crystal & case & method & remark & result \\
\hline
α-quartz SiO$_{2}$(0001) with a silanol number of 9.7 OH/nm² (all geminal) & etch step (*O)2SiF2 + CHF3(g) → (*O)SiF3 + *OCHF2 (CHF3 breaking the Si-O back bond), in-plane cell area of 1.44 nm² & r2SCAN+rVV10 & so low a frequency is only rough & lower limit on the imaginary-mode frequency ν$_{i}$ at the saddle point 106 cm^-1 \\
β-Si$_{3}$N$_{4}$(0001) with 6.0 × 10¹⁴ cm⁻² OH and 6.0 × 10¹⁴ cm⁻² NH & reaction N-H* + Mo(NMe2)4 → N-Mo(NMe2)3* + HNMe2 (Mo(NMe2)4 = tetrakis(dimethylamido)molybdenum), supercell area of 1.50 nm² & r2SCAN+rVV10 & an unconfirmed saddle; its electronic state is in doubt; the slab has a lower form & lower bound on the saddle-point imaginary frequency 38 cm^-1 \\
Si(110), with one H on each top Si atom & etch step (*Si)(*SiH)2Si(OH) + H2O(g) → (*SiH)2Si(OH)2 + *SiH (H2O breaking the Si-Si back bond), 1.25 nm² cell & r2SCAN+rVV10 & so low a frequency is only rough & lower limit on the imaginary-mode frequency ν$_{i}$ at the saddle point 179 cm^-1 \\